{"compound": "Cd2Cs3Cl7", "space_group": "I4/mmm", "method": "PBEsol", "softest optical mode frequency at q = 0 (negative if unstable) [cm-1]": 27.42, "mean electronic dielectric constant ε∞": 3.217, "long-wavelength refractive index n∞ averaged over polarisation directions": 1.794, "double refraction (ne − no)": -0.028}
{"compound": "RbO2Cl", "space_group": "Cmcm", "system": "under biaxial strain of -0.5% in the (001) plane", "method": "r2SCAN", "total (electronic + ionic) dielectric constant": 5.5}
{"compound": "RbCl2", "space_group": "I4/mmm", "method": "MACE-MPA-0 (machine-learned potential)", "volume [Å3/atom]": 38.3}
{"compound": "Cu2VTe2S2", "space_group": "Cmm2", "method": "SCAN+rVV10", "ΔEf [eV per atom]": -0.41}
{"compound": "ZnMg5S3Se3", "space_group": "R3", "method": "LDA", "ΔEf [eV per atom]": -1.20}
{"compound": "Mo2WSe2Te4", "space_group": "P3m1", "system": "under biaxial strain of -2% in the (0001) plane", "method": "r2SCAN+rVV10+SOC", "ΔE vs. the undeformed cell [meV atom⁻¹]": 11.19, "mean biaxial stress (tension positive) [GPa]": -3.762}
{"compound": "HgAgSr2", "space_group": "Amm2", "method": "HSE06", "bulk modulus [GPa]": 27}
{"compound": "RbCaH2F", "space_group": "P4/mmm", "system": "+0.8% uniaxial strain along [100]", "method": "PBEsol", "calculated direct gap Eg,dir [eV]": 2.828}